Simulation summary

InAlN2 [#160], +1.6% uniaxial strain along [0001], other dimensions held by PBE => mean nearest-neighbour (NN) spacing 2.000 Å, shortest Al nearest-neighbour distance 1.887 Å, longest Al bond length in the first coordination shell 2.017 Å
TaVWN3 [#38], +2.4% uniaxial strain along [001], other dimensions held by r2SCAN => mean nearest-neighbour (NN) spacing 2.172 Å, shortest Ta nearest-neighbour distance 2.181 Å, longest Ta bond length in the first coordination shell 2.202 Å
TiMo2SnSe8 [#12], -3% uniaxial strain along [001], other dimensions held by PBEsol => mean nearest-neighbour (NN) spacing 2.537 Å, shortest Sn nearest-neighbour distance 2.718 Å, longest Sn bond length in the first coordination shell 2.724 Å
SnGe7 [#8], +2.25% shear strain between [010] and [100] by PBE => mean nearest-neighbour (NN) spacing 2.513 Å, shortest Ge nearest-neighbour distance 2.473 Å, longest Ge bond length in the first coordination shell 2.667 Å
AlSbTe3, 2D slab by PBEsol => mean nearest-neighbour (NN) spacing 2.860 Å, distance between the outermost atomic planes 6.953 Å, a 4.095 Å, average nearest-neighbor distance at the 6-coordinate Al site 2.841 Å
FeTe [#129], on the lattice of FeSe by rev-vdW-DF2 => mean nearest-neighbour (NN) spacing 2.507 Å, average nearest-neighbor distance at the 4-coordinate Te site 2.507 Å
GeSc2Te4 [#119], +2.4% biaxial strain in the (001) plane, other dimensions held by PBEsol => mean nearest-neighbour (NN) spacing 2.876 Å, shortest Sc nearest-neighbour distance 2.845 Å, longest Sc bond length in the first coordination shell 2.986 Å
W8SiCN6 [Fmm2], -3% uniaxial strain along [100], other dimensions held by PBEsol => mean nearest-neighbour (NN) spacing 2.172 Å, shortest C nearest-neighbour distance 2.239 Å, longest C bond length in the first coordination shell 2.358 Å
MnFeAlAs [#4], +2% uniaxial strain along [100], other dimensions held by PBEsol => mean nearest-neighbour (NN) spacing 2.359 Å, shortest Mn nearest-neighbour distance 2.366 Å, longest Mn bond length in the first coordination shell 3.020 Å
B3PAs2 [#44], +2.4% biaxial strain in the (100) plane, other dimensions held by r2SCAN => mean nearest-neighbour (NN) spacing 2.027 Å, shortest As nearest-neighbour distance 2.079 Å, longest As bond length in the first coordination shell 2.124 Å
Al2Ga2P2AsSb [Cm], -1.5% biaxial strain in the (100) plane, other dimensions held by PBEsol => mean nearest-neighbour (NN) spacing 2.388 Å, shortest As nearest-neighbour distance 2.394 Å, longest As bond length in the first coordination shell 2.459 Å
TiInN2 [P4/mmm], on the lattice of HfTiN2 by LDA => mean nearest-neighbour (NN) spacing 2.167 Å, average nearest-neighbor distance at the 6-coordinate In site 2.172 Å